Crystal	Symmetry	Case	Method	Remark	Result
LuTaSe4	P2/c, No. 13	uniaxially strained by -1% along [010]	PET-OMat-S (machine-learned potential)	-	mean atomic volume 24.7 Å³ per atom
ZrNiGe	P4/nmm, No. 129	-	DFT-PBEsol	-	calculated VBM–CBM gap 0.00 eV
TiVC	Pmn2_1, No. 31	-	DFT (LDA)	-	E_f -0.61 eV per atom
Cu2Ga2STe3	C2, No. 5	+2% biaxial (001) strain at constant perpendicular cell length	DFT-HSE06	-	calculated VBM–CBM gap 1.25 eV
ordered Mg0.5Cd0.5Se	R3m, No. 160	uniaxially strained by -2.4% along [0001]	DFT-r2SCAN	-	mean atomic volume 27.2 Å³ per atom
SrPtGe3	I4mm, No. 107	uniaxially strained by +1.2% along [001]	DFT-r2SCAN	-	D(E) averaged from about 0.2 eV below to about 0.2 eV above EF 0.319 states/eV per atom; E(ε) − E(0) 0.807 meV/atom; applied uniaxial stress (σ > 0 for tension) 1.024 GPa
Sr6S5Se	C2/m	-	r2SCAN+D3(BJ)-ATM	-	mean atomic volume 27.7 Å³ per atom
AlP	P4_2/mnm, No. 136	uniaxially strained by +1.5% along [001]	DFT-r2SCAN	-	E(ε) − E(0) 2.035 meV/atom; applied uniaxial stress (σ > 0 for tension) 2.023 GPa
ZrPd2Au	I4/mmm, No. 139	pressure: 20 GPa	WC	-	D(E) averaged from about 0.2 eV below to about 0.2 eV above EF 0.303 states/eV per atom; Fermi-surface average of vF 6.187 10⁵ m/s
TiFe2Co2Au	Imm2, No. 44	(001) in-plane biaxial strain of -1%	DFT-PBEsol	doubtful	mean atomic volume 12.2 Å³ per atom
In2GaAs2Sb	P3m1, No. 156	uniaxially strained by -1.6% along [0001]	TM	-	D(E) averaged from about 0.2 eV below to about 0.2 eV above EF 0.058 states/eV per atom; E(ε) − E(0) 1.708 meV/atom; applied uniaxial stress (σ > 0 for tension) -1.325 GPa
HfPtSSe3	P3m1, No. 156	+4.5% biaxial (0001) strain at constant perpendicular cell length	r2SCAN+D3(BJ)	-	calculated minimum direct band gap 1.149 eV